Formula & Symmetry & Case & Theory & Result \\
\hline
Al$_{7}$P$_{4}$Sb$_{3}$ & R3 & biaxially strained by -2% in the (11$\bar{2}$0) plane & PET-OMat-S (machine-learned potential) & E$_{strain}$ 8.301 meV/atom; mean in-plane stress σ$_{∥}$ (positive = tensile) -2.771 GPa \\
Ti$_{2}$FeCo & P4/mmm & - & GGA-PBEsol & uniaxial magnetocrystalline anisotropy constant K$_{u}$ (positive for easy axis) 0.023 MJ/m³; m$_{L}$ (most magnetic element) 0.022 μ_B; ν (Hill average) 0.340; polycrystalline longitudinal sound velocity 6.320 km/s; transverse wave speed c$_{T}$ in a polycrystalline solid 3.113 km/s; θ$_{D}$ from elastic constants 448.5 K \\